Computed values

Formula	System	Method	Remark	Result
reaction Ru(dmpd)2* + O* → Ru(CH3C(CH)CHC(CH2)CH3)(dmpd)* + OH* on Ru(10-15) precovered with 5.9 O per nm²	1.69 nm² cell, dmpd: 2,4-dimethylpentadienyl	harmonic transition-state theory on RPBE//rev-vdW-DF2	the layer rearranges into a higher form than its reference, and a lower one may exist; the search may have missed a lower arrangement of the layer; may be too fast, as any rise to the separated fragments isn't counted	log10 k_fwd (s⁻¹ per site, unit coverages) at 200 °C -2.8; log10 k_fwd (s⁻¹ per site, unit coverages) at 300 °C -0.1; log10 k_fwd (s⁻¹ per site, unit coverages) at 400 °C 1.9
reaction of 1,3-cyclohexadiene (chd*) to cyclo[CH2CHCHCHCHCH]* + H* on (CH3)3CN-covered Mo(110) with 2.9 (CH3)3CN per nm²	1.75 nm² cell, chd: 1,3-cyclohexadiene	harmonic transition-state theory on optB88-vdW//rev-vdW-DF2	the same calculation in rev-vdW-DF2 missed its lab check on clean surfaces' barriers; may be too fast, as any rise to the separated fragments isn't counted	log10 kf(200 °C) in s⁻¹ 10.1; log10 kf(300 °C) in s⁻¹ 10.6; log10 kf(400 °C) in s⁻¹ 11.0
the reaction CH* + O* → OH* + C* on Rh(100)	-	harmonic transition-state theory on rev-vdW-DF2	this method missed its lab check on barriers	log10 k_fwd (s⁻¹ per site, unit coverages) at 200 °C -5.6; log10 k_fwd (s⁻¹ per site, unit coverages) at 300 °C -2.5; log10 k_fwd (s⁻¹ per site, unit coverages) at 400 °C -0.3; lg(k_rev/s⁻¹) at 300 °C, site-normalised, unit coverages -4.1
splitting of surface-bound SiH3CH3 into surface-bound SiH2CH3 and H on the Ni/Si-terminated (111) face of NiSi already carrying 5.2 CH3 adsorbates per square nanometer	1.16 nm² surface supercell	harmonic transition-state theory on r²SCAN+rVV10//rev-vdW-DF2	the same calculation in rev-vdW-DF2 missed its lab check on clean surfaces' barriers; DFT didn't follow the whole path	log10 kf(200 °C) in s⁻¹ 6.1; log10 kf(300 °C) in s⁻¹ 6.8; log10 kf(400 °C) in s⁻¹ 7.3; lg(k_rev/s⁻¹) at 300 °C, site-normalised, unit coverages 6.8
the reaction Ti(CH3)2Cp2* + H* → Ti(CH3)Cp2* + CH4* on Si-terminated TiSi(210) (axes b < c < a)	-	harmonic transition-state theory on r²SCAN+rVV10//rev-vdW-DF2	the same calculation in rev-vdW-DF2 missed its lab check on barriers	log10 k_fwd (s⁻¹ per site, unit coverages) at 200 °C 2.6; log10 k_fwd (s⁻¹ per site, unit coverages) at 300 °C 4.5; log10 k_fwd (s⁻¹ per site, unit coverages) at 400 °C 5.9; lg(k_rev/s⁻¹) at 300 °C, site-normalised, unit coverages -3.4
reaction Al(C2H5)2(EtCp)* → Al(C2H5)(EtCp)* + C2H5* on Al/Ru-terminated RuAl(110)	-	harmonic transition-state theory on optB88-vdW//rev-vdW-DF2	the same calculation in rev-vdW-DF2 missed its lab check on barriers; an adsorbate's ring lies on the surface, and has nearly left its metal	log10 kf(200 °C) in s⁻¹ 12.2; log10 kf(300 °C) in s⁻¹ 12.5; log10 kf(400 °C) in s⁻¹ 12.7; lg(k_rev/s⁻¹) at 300 °C, site-normalised, unit coverages 10.7
elementary step AlFI2* → AlFI* + I* on D0₂₃-type ZrAl3(110) with Al termination	-	harmonic transition-state theory on r²SCAN+rVV10//rev-vdW-DF2	the same calculation in rev-vdW-DF2 missed its lab check on barriers	log10 kf(200 °C) in s⁻¹ 11.3; log10 kf(300 °C) in s⁻¹ 11.5; log10 kf(400 °C) in s⁻¹ 11.6; lg(k_rev/s⁻¹) at 300 °C, site-normalised, unit coverages 11.7; log10 of the reaction probability per gas-surface collision at 300 °C 0.0
the reaction Hf(CpH)Cl2* → HfCl2* + CpH* on Hf/N-terminated HfN(100)	-	harmonic transition-state theory on r²SCAN+rVV10//rev-vdW-DF2	the same calculation in rev-vdW-DF2 missed its lab check on barriers; only an estimate, as no saddle converged	log10 kf(200 °C) in s⁻¹ 2.7; log10 kf(300 °C) in s⁻¹ 4.4; log10 kf(400 °C) in s⁻¹ 5.6; lg(k_rev/s⁻¹) at 300 °C, site-normalised, unit coverages 7.9
the reaction MoH2Cp2* → MoH2(cyclo[CCHCHCHCH])(Cp)* + H* on Si-terminated tetragonal MoSi2(112) precovered with 3.0 (Cp) per nm²	1.65 nm² cell	harmonic transition-state theory on r²SCAN+rVV10//rev-vdW-DF2	the same calculation in rev-vdW-DF2 missed its lab check on clean surfaces' barriers; the search may have missed a lower arrangement of the layer; may be too fast, as any rise to the separated fragments isn't counted	log10 kf(200 °C) in s⁻¹ 0.0; log10 kf(300 °C) in s⁻¹ 2.2; log10 kf(400 °C) in s⁻¹ 3.7; decadic logarithm of the reactive sticking coefficient at 300 °C in the absence of blocking by the layer -7.0
reaction Ni(CH2CHCH2)(Cp)* → Ni(Cp)* + CH2CHCH2* on Al/Ni-terminated NiAl(110) precovered with 2.1 CH3CH(CH2)CH3 per nm²	0.94 nm² surface supercell	harmonic transition-state theory on optB88-vdW//rev-vdW-DF2	the same calculation in rev-vdW-DF2 missed its lab check on clean surfaces' barriers; the path may rise further; only an estimate, as no saddle converged; may be too fast, as any rise to the separated fragments isn't counted	log10 kf(200 °C) in s⁻¹ 4.9; log10 kf(300 °C) in s⁻¹ 6.2; log10 kf(400 °C) in s⁻¹ 7.0; decadic logarithm of the reactive sticking coefficient at 300 °C in the absence of blocking by the layer -3.5
bond-breaking step Ir(CH2CHCH2)(CO)3* → Ir(CH2CCH2)(CO)3* + H* on oxygen-precovered iridium (111), 7.4 O nm⁻²	1.61 nm² surface supercell	harmonic transition-state theory on RPBE//rev-vdW-DF2	a ligand is bound by another atom than usual; an adsorbed state may be short-lived; the barrier may be far too high, as the path may not begin at the reactant's lowest pose; may be too fast, as any rise to the separated fragments isn't counted	log10 kf(200 °C) in s⁻¹ 4.1; log10 kf(300 °C) in s⁻¹ 5.8; log10 kf(400 °C) in s⁻¹ 6.9
SiCl3F* → SiCl2F* + Cl* on Si/Ti-terminated Ti5Si3(0001)	-	harmonic transition-state theory on r²SCAN+rVV10//rev-vdW-DF2	the same calculation in rev-vdW-DF2 missed its lab check on barriers; run without spin, with rev-vdW-DF2's change with spin added; the program warned about an electronic state; the barrier may be too low, as DFT didn't follow the whole path	log10 kf(200 °C) in s⁻¹ 12.2; log10 kf(300 °C) in s⁻¹ 12.2; log10 kf(400 °C) in s⁻¹ 12.2; lg(k_rev/s⁻¹) at 300 °C, site-normalised, unit coverages -6.0; log10 of the reaction probability per gas-surface collision at 300 °C 0.0
reaction Co(tmeda)Cl2* → Co(tmeda)Cl* + Cl* on Co/Si-terminated CoSi2(110)	tmeda: tetramethylethylenediamine	harmonic transition-state theory on r²SCAN+rVV10//rev-vdW-DF2	the same calculation in rev-vdW-DF2 missed its lab check on barriers	log10 kf(200 °C) in s⁻¹ 13.0; log10 kf(300 °C) in s⁻¹ 13.1; log10 kf(400 °C) in s⁻¹ 13.1; lg(k_rev/s⁻¹) at 300 °C, site-normalised, unit coverages 6.9; log10 of the reaction probability per gas-surface collision at 300 °C 0.0
the reaction SiF4* → SiF3* + F* on Ru/Si-terminated CsCl-type RuSi(110) precovered with 14.4 Si per nm²	0.97 nm² cell	harmonic transition-state theory on r²SCAN+rVV10//rev-vdW-DF2	the same calculation in rev-vdW-DF2 missed its lab check on clean surfaces' barriers	log10 kf(200 °C) in s⁻¹ 0.3; log10 kf(300 °C) in s⁻¹ 2.3; log10 kf(400 °C) in s⁻¹ 3.7; log10 of the reaction probability per gas-surface collision at 300 °C -10.5
Al(N(CH3)2)2F* → Al(N(CH3)2)F* + N(CH3)2* on the Al-terminated Ni2Al3(10-11) surface	-	harmonic transition-state theory on RPBE//rev-vdW-DF2	-	log10 kf(200 °C) in s⁻¹ 4.8; log10 kf(300 °C) in s⁻¹ 6.4; log10 kf(400 °C) in s⁻¹ 7.4; lg(k_rev/s⁻¹) at 300 °C, site-normalised, unit coverages 5.8; log10 of the reaction probability per gas-surface collision at 300 °C 0.0
the reaction CH2CHCH2* → CH2CHCH* + H* on Al/Rh-terminated RhAl(110) precovered with 4.0 Al(CH3) per nm²	1.01 nm² cell	harmonic transition-state theory on rev-vdW-DF2	this method missed its lab check on clean surfaces' barriers	log10 kf(200 °C) in s⁻¹ 2.4; log10 kf(300 °C) in s⁻¹ 4.3; log10 kf(400 °C) in s⁻¹ 5.6; lg(k_rev/s⁻¹) at 300 °C, site-normalised, unit coverages 8.3
the reaction CH2C* → CH2* + C* on Al/Cu-terminated θ-CuAl2(101)	-	harmonic transition-state theory on optB88-vdW//rev-vdW-DF2	the same calculation in rev-vdW-DF2 missed its lab check on barriers; the surface itself rearranges	log10 kf(200 °C) in s⁻¹ -3.2; log10 kf(300 °C) in s⁻¹ -0.3; log10 kf(400 °C) in s⁻¹ 1.7; lg(k_rev/s⁻¹) at 300 °C, site-normalised, unit coverages 2.9
the reaction HfCp2* → Hf(cyclo[CCHCHCHCH])(Cp)* + H* on Si-terminated HfSi(210) (axes b < c < a)	-	harmonic transition-state theory on r²SCAN+rVV10//rev-vdW-DF2	the same calculation in rev-vdW-DF2 missed its lab check on barriers	log10 kf(200 °C) in s⁻¹ 9.4; log10 kf(300 °C) in s⁻¹ 10.0; log10 kf(400 °C) in s⁻¹ 10.4; lg(k_rev/s⁻¹) at 300 °C, site-normalised, unit coverages 3.9